Ba5TaNb3O15 (P3m1) was studied in HSE06 (remark: doubtful: it includes the strain energy of another functional's geometry), where its energy relative to the composition-weighted average of Ba5Ta4O15 and Ba5Nb4O15 in their P-3m1 forms equals -4.938 meV atom⁻¹.